First-principles data

1. aluminum nitride in P63mc, wurtzite phase, under pure shear stress on the (11-22) plane in the [-1-123] direction: DFT-r2SCAN strain normal to the plane (at 21% shear strain) 3.6 %, strain normal to the plane (at 24.5% shear strain) 4.3 %, strain normal to the plane (at 26.2% shear strain) 4.7 %, strain normal to the plane (at 28% shear strain) 4.9 %